Computed values

crystal	case	functional	remark	ΔE‡ (from the adsorbed state) [eV]	E$_{TS}$ − E(separated reactants) [eV]
bare W(110)	reaction C5H13O2Si* + H2O → C5H14O2Si + OH* at a full inhibitor layer of trimethoxy(propyl)silane (bound by Si(nPr)(OMe)3 → SiC5H13O2* + CH2O* + ½ H2; 2.0 per nm²), 1.48 nm² cell	rev-vdW-DF2//r2SCAN+rVV10	r2SCAN+rVV10 missed its lab check on layers' densities and losses; a higher saddle may lie on the way; the reference surface relaxed to a lower form	0.31	0.01